{"compound": "[Ge(HO2)(OH)3(H2O)] species in an aqueous medium", "system": "trigonal bipyramidal, singlet, ligand bound by 1 O, protonated at O; ligand, in any protonation state: peroxide", "method": "B3LYP-D4/C-PCM with no outer waters", "d(Ge–O_ligand) [Å]": 1.856, "d_min(Ge–OH) [Å]": 1.781, "longest Ge–O(hydroxo) distance [Å]": 1.787, "length of the Ge–O(aqua) bond [Å]": 2.264}